{"formula": "K4AgCl5", "sg": "I4", "case": "(110) surface, 13.5 Å film", "xc": "PBEsol+D3(BJ)", "E_vac − E_VBM [eV]": 4.17}
{"formula": "Hg3ZnS4", "case": "(010) film, about 8 Å thick (on the ordered crystal's own axes), with Se for the outermost S", "xc": "LDA", "E_vac − E_VBM [eV]": 5.50}
{"formula": "CdAlSbS", "sg": "R3m", "case": "(11-20) surface, 8.5 Å film", "xc": "HISS", "E_vac − E_VBM [eV]": 5.93}
{"formula": "Ga3Al2P2Sb3", "sg": "Cm", "case": "(010) surface, 4.1 Å film", "xc": "GGA-PBEsol", "E_vac − E_VBM [eV]": 5.18}
{"formula": "Br10 Co1 Y6", "sg": "P-1, triclinic", "case": "(010) slab, 8.0 Å thin film", "xc": "GGA-PBEsol", "E_vac − E_VBM [eV]": 3.96}
{"formula": "Mg2Cd2HgS5", "sg": "Cm", "case": "(010) surface, 8.2 Å film", "xc": "r²SCAN", "E_vac − E_VBM [eV]": 6.42}
{"formula": "Pb3Sn2Se5", "sg": "Immm", "case": "(100) surface, 8.5 Å film", "xc": "r²SCAN", "E_vac − E_VBM [eV]": 4.63}
{"formula": "Li2 Na2 Pb1 Sb2", "case": "(10-11) slab, around 8 Å in thickness, indices relative to the ordered structure's axes, outermost Li exchanged for Ag", "xc": "HSE", "E_vac − E_VBM [eV]": 4.07}
{"formula": "Hf2 Mg3 N6 Ti1", "sg": "C2/m, monoclinic", "case": "(100) slab, 19.8 Å thin film", "xc": "GGA-PBEsol", "E_vac − E_VBM [eV]": 3.98}
{"formula": "neptunium trichloride", "sg": "P6_3/m, hexagonal", "case": "(0001) slab, 4.2 Å thin film", "xc": "GGA-PBEsol", "E_vac − E_VBM [eV]": 4.57}
{"formula": "marrite (AgPbAsS3)", "case": "(001) slab, 3.6 Å thin film", "xc": "HISS+SOC", "E_vac − E_VBM [eV]": 6.04}
{"formula": "Al2 O7 Si2", "sg": "C2/m, monoclinic", "case": "(010) slab, 12.2 Å thin film", "xc": "HSE", "E_vac − E_VBM [eV]": 8.62}
{"formula": "Be1 S2 Zn1", "sg": "Pmn2_1, orthorhombic", "case": "(010) slab, 14.5 Å thin film", "xc": "WC", "E_vac − E_VBM [eV]": 5.94}
{"formula": "Sc1 Se2", "case": "v(Se)^{0} center (4-fold site) in a sheet, 36-atom supercell", "xc": "r2SCAN+D3(BJ)", "E_vac − E_VBM [eV]": 6.17}
{"formula": "ZnSeF", "sg": "C2", "case": "(100) surface, 17.0 Å film", "xc": "LDA", "E_vac − E_VBM [eV]": 5.90}
{"formula": "Ca2 Sn1 Te3", "sg": "P-3m1, trigonal", "case": "(11-20) slab, 13.4 Å thin film", "xc": "r2SCAN+SOC", "E_vac − E_VBM [eV]": 4.37}
{"formula": "Co1 O4 V1", "sg": "C2/m, monoclinic", "case": "(001) slab, 11.8 Å thin film", "xc": "HISS", "E_vac − E_VBM [eV]": 8.38}
{"formula": "Al1 Mg2 Na1 Se4", "sg": "I-42m, tetragonal", "case": "(100) slab, 12.6 Å thin film", "xc": "SOGGA", "E_vac − E_VBM [eV]": 5.55}
{"formula": "S2 Sc2 Te1", "sg": "Immm, orthorhombic", "case": "(010) slab, 5.1 Å thin film", "xc": "HSE", "E_vac − E_VBM [eV]": 6.15}
{"formula": "Cl1 H1 O1 Sr1", "sg": "P6_3mc, hexagonal", "case": "(11-20) slab, 10.3 Å thin film", "xc": "GGA-PBEsol", "E_vac − E_VBM [eV]": 5.86}
{"formula": "As1 Ga2 N1", "sg": "R3m, rhombohedral", "case": "(11-20) slab, 7.2 Å thin film", "xc": "LDA", "E_vac − E_VBM [eV]": 5.17}
{"formula": "Mo2Se3Te", "sg": "P2/m", "case": "sheet, 1 layer", "xc": "r2SCAN+D3(BJ)", "remark": "doubtful", "E_vac − E_VBM [eV]": 5.62}
{"formula": "As1 Au1 K1 Rb1", "sg": "Ama2, orthorhombic", "case": "(110) slab, 4.9 Å thin film", "xc": "HSE", "E_vac − E_VBM [eV]": 2.48}
{"formula": "H4 K2 Pt1", "sg": "P4_2/mnm, tetragonal", "case": "(100) slab, 13.9 Å thin film", "xc": "GGA-PBEsol", "E_vac − E_VBM [eV]": 4.87}